First-principles data

rhombohedral BaBr8Ga2Hg (R-3, rhombohedral) was studied in r2SCAN+rVV10, where its minimum gallium–bromine bond distance d_min equals 2.27 Å, its minimum barium–bromine bond distance d_min equals 3.25 Å and its minimum mercury–bromine bond distance d_min equals 3.74 Å.

Within DFT (r2SCAN), CaMnGa3 (I-4m2) is found to have a nearest-neighbour spacing d(Ga–Ga) of 2.49 Å, a minimum manganese–gallium bond distance d_min of 2.58 Å and a minimum calcium–gallium bond distance d_min of 3.20 Å.

monoclinic Nd3Pt7Sb4 (C2/m, monoclinic) was studied in DFT (r2SCAN), where its minimum platinum–antimony bond distance d_min equals 2.59 Å, its nearest-neighbour spacing d(Pt–Pt) equals 2.82 Å and its minimum neodymium–platinum bond distance d_min equals 2.97 Å.

Within r2SCAN+U+rVV10, triclinic Cl4CsFeRb (P-1, triclinic) is found to have a minimum iron–chlorine bond distance d_min of 2.29 Å, a minimum rubidium–chlorine bond distance d_min of 3.25 Å and a minimum cesium–chlorine bond distance d_min of 3.45 Å.

Within DFT (r2SCAN), BaSc2S4 (Pnma) is found to have a minimum scandium–sulfur bond distance d_min of 2.54 Å and a minimum barium–sulfur bond distance d_min of 3.13 Å.

Within DFT (r2SCAN), rhombohedral CoGa4Ir2La (R-3m, rhombohedral) is found to have a minimum cobalt–gallium bond distance d_min of 2.48 Å, a minimum iridium–gallium bond distance d_min of 2.55 Å and a minimum lanthanum–gallium bond distance d_min of 3.12 Å.

Within r2SCAN+rVV10, monoclinic I6RbTc (C2/m, monoclinic) is found to have a minimum technetium–iodine bond distance d_min of 2.71 Å and a minimum rubidium–iodine bond distance d_min of 3.83 Å.

Within DFT (r2SCAN), monoclinic LaSi8Y9 (P2_1, monoclinic) is found to have a nearest-neighbour spacing d(Si–Si) of 2.45 Å, a minimum yttrium–silicon bond distance d_min of 2.85 Å and a minimum lanthanum–silicon bond distance d_min of 3.10 Å.

orthorhombic La2NiSn6 (Amm2, orthorhombic) was studied in DFT (r2SCAN), where its minimum nickel–tin bond distance d_min equals 2.49 Å, its nearest-neighbour spacing d(Sn–Sn) equals 2.86 Å and its minimum lanthanum–tin bond distance d_min equals 3.32 Å.

Within DFT (r2SCAN), monoclinic BiS8Ti4 (C2, monoclinic) is found to have a minimum titanium–sulfur bond distance d_min of 2.40 Å and a minimum bismuth–sulfur bond distance d_min of 2.68 Å.

orthorhombic CaGe2Rh (Cmcm, orthorhombic) was studied in DFT (r2SCAN), where its minimum rhodium–germanium bond distance d_min equals 2.41 Å and its minimum calcium–germanium bond distance d_min equals 3.20 Å.

triclinic C8H11Br3Ti (P-1, triclinic) was studied in r2SCAN+rVV10, where its minimum carbon–hydrogen bond distance d_min equals 1.08 Å, its nearest-neighbour spacing d(C–C) equals 1.41 Å, its minimum titanium–carbon bond distance d_min equals 2.31 Å and its minimum titanium–bromine bond distance d_min equals 2.39 Å.

tetragonal Al5PdRu4 (P4/mmm, tetragonal) was studied in DFT (r2SCAN), where its minimum ruthenium–aluminum bond distance d_min equals 2.52 Å and its minimum palladium–aluminum bond distance d_min equals 2.67 Å.

Within DFT (r2SCAN), tetragonal Rh4Ti3Zn (P4/mmm, tetragonal) is found to have a minimum titanium–rhodium bond distance d_min of 2.64 Å and a minimum rhodium–zinc bond distance d_min of 2.66 Å.

Within DFT (r2SCAN), Ti2CuGa3 (Cm) is found to have a minimum copper–gallium bond distance d_min of 2.36 Å, a nearest-neighbour spacing d(Ga–Ga) of 2.46 Å and a minimum titanium–gallium bond distance d_min of 2.75 Å.

orthorhombic GeNiRh2 (Fmmm, orthorhombic) was studied in DFT (r2SCAN), where its minimum nickel–germanium bond distance d_min equals 2.50 Å and its minimum rhodium–germanium bond distance d_min equals 2.55 Å.

Within DFT (r2SCAN), Tl2O3 (R-3c) is found to have a minimum thallium–oxygen bond distance d_min of 2.21 Å.

triclinic I10RuY6 (P-1, triclinic) was studied in r2SCAN+rVV10, where its minimum yttrium–ruthenium bond distance d_min equals 2.52 Å and its minimum yttrium–iodine bond distance d_min equals 2.98 Å.

Within DFT (r2SCAN), tetragonal CMg2Ni4 (I4_1/amd, tetragonal) is found to have a minimum nickel–carbon bond distance d_min of 1.87 Å and a minimum magnesium–nickel bond distance d_min of 2.58 Å.

Within DFT (r2SCAN), SrLa3 (P4/mmm) is found to have a nearest-neighbour spacing d(La–La) of 3.67 Å and a nearest-neighbour spacing d(Sr–Sr) of 3.82 Å.

tetragonal B2Nb2Ru5Si (P4/mbm, tetragonal) was studied in DFT (r2SCAN), where its minimum ruthenium–boron bond distance d_min equals 2.18 Å, its minimum ruthenium–silicon bond distance d_min equals 2.52 Å and its minimum niobium–boron bond distance d_min equals 2.59 Å.

Within r2SCAN+U, monoclinic CaO7V5 (P2_1/m, monoclinic) is found to have a minimum vanadium–oxygen bond distance d_min of 1.93 Å and a minimum calcium–oxygen bond distance d_min of 2.29 Å.

Within DFT (r2SCAN), hexagonal Al3Ba2Pd (P6_3/mmc, hexagonal) is found to have a nearest-neighbour spacing d(Al–Al) of 2.67 Å, a minimum palladium–aluminum bond distance d_min of 2.72 Å and a minimum barium–aluminum bond distance d_min of 3.39 Å.

Within DFT (r2SCAN), cubic SmTl3 (Pm-3m, cubic) is found to have a minimum samarium–thallium bond distance d_min of 3.37 Å.

monoclinic CrF8H2K2 (P2_1/c, monoclinic) was studied in r2SCAN+U, where its minimum hydrogen–fluorine bond distance d_min equals 0.97 Å, its minimum chromium–fluorine bond distance d_min equals 1.80 Å and its minimum potassium–fluorine bond distance d_min equals 2.69 Å.

Within r2SCAN+rVV10, Tl2PbPaBr8 (P2/m) is found to have a minimum protactinium–bromine bond distance d_min of 2.76 Å, a minimum lead–bromine bond distance d_min of 2.95 Å and a minimum thallium–bromine bond distance d_min of 3.12 Å.

Within DFT (r2SCAN), monoclinic C3Cr2Gd2 (C2/m, monoclinic) is found to have a minimum chromium–carbon bond distance d_min of 1.88 Å and a minimum gadolinium–carbon bond distance d_min of 2.51 Å.

Within DFT (r2SCAN), BaSrAl (Cmcm) is found to have a nearest-neighbour spacing d(Al–Al) of 2.68 Å, a minimum strontium–aluminum bond distance d_min of 3.59 Å and a minimum barium–aluminum bond distance d_min of 3.60 Å.

rhombohedral Cl4Li6O (R-3c, rhombohedral) was studied in DFT (r2SCAN), where its minimum lithium–oxygen bond distance d_min equals 1.89 Å and its minimum lithium–chlorine bond distance d_min equals 2.43 Å.

monoclinic RbRh5S8 (C2/m, monoclinic) was studied in DFT (r2SCAN), where its minimum rhodium–sulfur bond distance d_min equals 2.31 Å and its minimum rubidium–sulfur bond distance d_min equals 3.34 Å.

Within DFT (r2SCAN), tetragonal AlCMnY2 (P4/mmm, tetragonal) is found to have a minimum manganese–carbon bond distance d_min of 1.98 Å, a minimum yttrium–carbon bond distance d_min of 2.47 Å and a minimum yttrium–aluminum bond distance d_min of 3.17 Å.

Within DFT (r2SCAN), SrPd4In2Ga (R-3m) is found to have a minimum palladium–gallium bond distance d_min of 2.46 Å, a minimum palladium–indium bond distance d_min of 2.64 Å and a minimum strontium–palladium bond distance d_min of 3.33 Å.